Computed values

crystal	case	method	remark	Ir-O distance in the transition state (breaking bond) [Å]	O-H distance in the transition state (forming bond) [Å]	magnitude of the transition state's imaginary frequency (rigid slab) [cm-1]	net Bader charge on the adsorbate in the transition state [e]	zero-point correction to the forward barrier [eV]
reaction of Ir(acac)2* with H* to form Ir(acac)* and Hacac* on the Ir(211) surface	Hacac: acetylacetone (enol), acac: acetylacetonate	rev-vdW-DF2	the saddle is only one stage's, and another may be higher; the barrier may be far too high, as the path may not begin at the reactant's lowest pose; DFT didn't follow the whole path	2.27	1.34	1444	-0.29	-0.06